DFT results

1. a-HfO2/a-InGaZnO4 interface with a nearby oxygen vacancy, distance to interface 1 = 1.4 Å, in a-InGaZnO4, nearest neighbors 1 × Ga, 2 × Zn: TASK (remark: one site in one model; the glass itself may hold the carrier; includes a wider rearrangement of the stack; the carrier is trapped on other atoms nearby; not converged with the cell's size; a lower structure may be missing; the same calculation in HSE06 missed its lab check) transition level above valence band of amorphous InGaZnO4 (+2/0) 2.33 eV
2. an O vacancy with added 2 Cl near the interface of amorphous SiO2 on amorphous InGaZnO4 (model 2), 1.2 Å into the amorphous InGaZnO4 from interface 1: HISS (remark: one site in one model; a metastable level in HSE06; includes a wider rearrangement of the stack; the same calculation in HSE06 missed its lab check) transition level above valence band of amorphous InGaZnO4 (+2/+1) 2.28 eV, transition level above valence band of amorphous InGaZnO4 (+1/0) 1.01 eV
3. N_O with added F near the a-Al2O3/a-InGaZnO4 interface, 6.5 Å into the a-InGaZnO4 from interface 1: r2SCAN (remark: one site in one model; one charge is only metastable; the glass itself may hold the carrier; includes a wider rearrangement of the stack; its depth differs with its charge; the same calculation in HSE06 missed its lab check) transition level above valence band of amorphous InGaZnO4 (+3/+2) 1.89 eV